formula & symmetry & functional & result \\
\hline
tetragonal InCsS2 & I-4m2, no. 119 & DFT (PBEsol) & shear modulus (Hill average) 18.87 GPa; Young's modulus (Hill average) 47.88 GPa; elastic constant C11 76.27 GPa; elastic constant C12 8.46 GPa; elastic constant C13 21.53 GPa \\
rhombohedral Ag3K3Sb2 & R-3m, no. 166 & PET-OMat-S+D3(BJ) (machine-learned potential) & shear modulus (Hill average) 9.81 GPa; Young's modulus (Hill average) 25.81 GPa; elastic constant C11 40.06 GPa; elastic constant C12 13.55 GPa; elastic constant C13 15.08 GPa; elastic constant C33 42.52 GPa \\
CsLiHgF6 & P312 & PET-MAD-S 1.6 (machine-learned potential) & shear modulus (Hill average) 8.19 GPa; Young's modulus (Hill average) 22.26 GPa; elastic constant C11 36.86 GPa; elastic constant C12 21.44 GPa; elastic constant C13 18.74 GPa; elastic constant C33 44.32 GPa \\
tetragonal CuAuPt4 & P4/mmm, no. 123 & EAM (force field) & shear modulus (Hill average) 47.94 GPa; Young's modulus (Hill average) 133.8 GPa; elastic constant C11 336.1 GPa; elastic constant C12 177.5 GPa; elastic constant C13 191.5 GPa; elastic constant C33 205.8 GPa \\
MgTl2Cl4 & C2/m & PET-OMat-S (machine-learned potential) & shear modulus (Hill average) 7.67 GPa; Young's modulus (Hill average) 19.18 GPa; Poisson's ratio (Hill average) 0.251; longitudinal speed of sound in a polycrystal 2.194 km/s; transverse speed of sound in a polycrystal 1.265 km/s; elastic Debye temperature 137.0 K \\
As2OS2 & P1 & SevenNet-0+D3(BJ) (machine-learned potential) & shear modulus (Hill average) 10.67 GPa; Young's modulus (Hill average) 27.26 GPa; Poisson's ratio (Hill average) 0.278 \\
hexagonal Ga3Fe2Ti3 & P-62m, no. 189 & MACE-MPA-0 (machine-learned potential) & shear modulus (Hill average) 62.55 GPa; Young's modulus (Hill average) 158.8 GPa; elastic constant C11 203.9 GPa; elastic constant C12 94.65 GPa; elastic constant C13 68.13 GPa; elastic constant C33 173.8 GPa \\
NbW2Mo2C5 & P3m1 & MACE-MPA-0 (machine-learned potential) & shear modulus (Hill average) 167.3 GPa; Young's modulus (Hill average) 441.0 GPa; elastic constant C11 632.0 GPa; elastic constant C12 270.5 GPa; elastic constant C13 269.1 GPa; elastic constant C33 773.4 GPa \\
cubic rhodium monosilicide & P213, no. 198 & PET-OMAD-S (machine-learned potential) & shear modulus (Hill average) 82.33 GPa; Young's modulus (Hill average) 220.5 GPa; elastic constant C11 326.7 GPa; elastic constant C12 178.7 GPa; elastic constant C44 88.42 GPa; Poisson's ratio (Hill average) 0.339 \\
tetragonal Zr2Hf2C & P4/mmm, no. 123 & SevenNet-0 (machine-learned potential) & shear modulus (Hill average) 37.93 GPa; Young's modulus (Hill average) 104.0 GPa; elastic constant C11 256.1 GPa; elastic constant C12 84.62 GPa; elastic constant C13 77.19 GPa; elastic constant C33 226.2 GPa \\
trigonal Mo2InKO8 & P-3m1, no. 164 & DFT (PBEsol) & shear modulus (Hill average) 15.74 GPa; Young's modulus (Hill average) 40.40 GPa; elastic constant C11 80.75 GPa; elastic constant C12 37.69 GPa; elastic constant C13 13.40 GPa \\
tetragonal Ga2Mo2LaC & P4/mmm, no. 123 & PET-OMAD-S (machine-learned potential) & shear modulus (Hill average) 72.31 GPa; Young's modulus (Hill average) 186.1 GPa; elastic constant C11 309.5 GPa; elastic constant C12 96.71 GPa; elastic constant C13 77.73 GPa; elastic constant C33 210.7 GPa \\